First-principles data

RbTlSe (P21/m) by r2SCAN+rVV10 → electron effective mass 0.37 electron masses
hexagonal Cs3TeSe (P-6, No. 174) by r2SCAN+rVV10 → electron effective mass 0.43 electron masses
rhombohedral Ra2AcSbO6 (R-3, No. 148) by r²SCAN → electron effective mass 0.33 electron masses
monoclinic YBi3Se6 (P21/m, No. 11) by r2SCAN+rVV10 → electron effective mass 0.61 electron masses
triclinic ordered KSbSe1.5S0.5 (P1, No. 1) by r2SCAN+rVV10 → electron effective mass 0.45 electron masses
C10H10N2S6Zn (C2/c) by r2SCAN+rVV10 → electron effective mass 2.20 electron masses
orthorhombic Ag2SbBS4 (Pmn21, No. 31) by r²SCAN → electron effective mass 0.60 electron masses
monoclinic Sr2CuCl6 (P21/c, No. 14) by r2SCAN+rVV10 → electron effective mass 18.00 electron masses
orthorhombic BaCu2Se2 by r²SCAN → electron effective mass 0.28 electron masses
cubic CuGaCr4S8 (F-43m, No. 216) by r²SCAN → electron effective mass 0.49 electron masses
NaH5P2O6 (Cc) by r²SCAN → electron effective mass 1.20 electron masses
rhombohedral HoBe3As3 (R-3, No. 148) by r²SCAN → electron effective mass 0.44 electron masses
Sb(HF2)F4 (C2/m) by r2SCAN+rVV10 → electron effective mass 0.89 electron masses
Rb2IrH7 (C2/c) by r²SCAN → electron effective mass 1.10 electron masses
Ba5Sb3F (I4/mcm) by r2SCAN+rVV10 → electron effective mass 0.39 electron masses
rhombohedral RbK2AsBr6 (R3, No. 146) by r2SCAN+rVV10 → electron effective mass 1.70 electron masses